Q: What does GGA-PBEsol give for As incorporated on the Si sublattice in β-Si3N4 (space group P6_3/m) (charge state -3, As relaxed off-center, resembling an interstitial–vacancy pair)?
A: The distance r(As–N) to the nearest N (counting atoms neighbouring As or its initial position) is 1.95 Å, the longitudinal spring constant between arsenic and its nearest nitrogen atom among the neighbors of its relaxed and initial positions is 11.6 eV/Å², the d(As–N) for the 2nd closest N neighboring As or its starting site is 1.97 Å, the As–N stretching force constant for the 2nd nearest N atom among the neighbors of As and of its initial site is 7.4 eV/Å², the distance r(As–Si) to the nearest Si (counting atoms neighbouring As or its initial position) is 2.46 Å and the longitudinal spring constant between arsenic and its nearest silicon atom among the neighbors of its relaxed and initial positions is 3.2 eV/Å².